[DFT (r2SCAN)] CaZnF5 (No. 15): magnetic moment = 0.1 Bohr magnetons per atom
[DFT (r2SCAN)] Gd2MgGe2 (No. 127): magnetic moment = 0.0 Bohr magnetons per atom
[DFT (r2SCAN)] LaZrPd2Sb2 (No. 164): magnetic moment = 0.0 Bohr magnetons per atom
[r2SCAN+U] Np2PuO6 (No. 71): magnetic moment = 0.0 Bohr magnetons per atom
[DFT (r2SCAN)] Li4CrPo3O12 (P2): magnetic moment = 0.0 Bohr magnetons per atom
[DFT (r2SCAN)] FeIr6Ga (P4/mmm): magnetic moment = 0.4 Bohr magnetons per atom
[r2SCAN+U+rVV10] KCaVCl6 (No. 163): magnetic moment = 0.2 Bohr magnetons per atom
[r2SCAN+U] FeWO4 (Pbcn): magnetic moment = 0.0 Bohr magnetons per atom
[r2SCAN+U+rVV10] Tl3PbMn2Cl9 (No. 164): magnetic moment = 0.0 Bohr magnetons per atom
[r2SCAN+U] LaMo(PO4)2 (No. 164): magnetic moment = 0.0 Bohr magnetons per atom
[DFT (r2SCAN)] HfTi (No. 63): magnetic moment = 0.1 Bohr magnetons per atom
[DFT (r2SCAN)] Mn3Rh4Ge (No. 139): magnetic moment = 1.7 Bohr magnetons per atom